Sr2Al2SiO7 (space group P21); r2SCAN meta-GGA; energy of formation -3.33 eV per atom [experiment: Sr2Al2SiO7 (P-421m): formation enthalpy -941.83 kcal/mol, or -3.4035 eV/atom (298 K)]
PdSeS (space group P-1); vdW-DF3-opt2; energy of formation -0.28 eV per atom